First-principles data

tetragonal Li₂In₅Ag (I4/mmm, No. 139) was studied in optB88-vdW (remark: doubtful: it includes the strain energy of another functional's geometry), where its formation energy equals -0.13 eV per atom.

Within MACE-MPA-0 (machine-learned potential), orthorhombic Cu₂GeSe₃ is found to have a formation energy of -0.25 eV per atom. Experimentally, Cu2GeSe3 (Imm2) has a formation enthalpy of -174.5 kJ/mol (298 K, EMF).

Within r²SCAN+SOC, monoclinic Ta₃Nb₄VC₈ (Cm, No. 8) (remark: doubtful: it includes the strain energy of another functional's geometry) is found to have a formation energy of -0.25 eV per atom.

Al2Ga2PAs2Sb (Cm) was studied in DFT-PBE (remark: doubtful: it includes the strain energy of another functional's geometry), where its formation energy equals -0.33 eV per atom.

Within PW91, monoclinic K₄Na₄AsPCl₂ (Pm, No. 6) is found to have a formation energy of -0.84 eV per atom.

Within PET-OMat-S+D3(BJ) (machine-learned potential), a two-dimensional (2D) nanosheet of rhombohedral BiSbSe₃ (R3m, No. 160) (1-layer slab) is found to have a formation energy of -0.27 eV per atom.

InGaPAs (P3m1) was studied in PET-OMAD-S+D3(BJ) (machine-learned potential), where its formation energy equals -0.21 eV per atom.

Within DFT-PBE, trigonal Ti₂CN (P3̄m1, No. 164) is found to have a formation energy of -1.13 eV per atom.

rhombohedral LuAlO₃ (R3c, No. 161) was studied in DFT-r2SCAN, where its formation energy equals -3.56 eV per atom.

Within DFT-PBEsol, monoclinic CuAg₃In₄S₈ (Pm, No. 6) is found to have a formation energy of -0.40 eV per atom.

A sheet of W4SeS7 (R3m) (1 layer) was studied in PET-MAD-S 1.6+D3(BJ) (machine-learned potential), where its formation energy equals -0.88 eV per atom.

Within DFT-r2SCAN, orthorhombic TiNbGe₄ (F222, No. 22) (remark: doubtful: it includes the strain energy of another functional's geometry) is found to have a formation energy of -0.35 eV per atom.